DFT results

Task: estimate the r²SCAN+D3(BJ) result for NbTaCSe2 in C2/m, #12.
Answer: mean distance from Nb to its 3 nearest neighbours 2.240 Å and mean distance from Ta to its 3 nearest neighbours 2.236 Å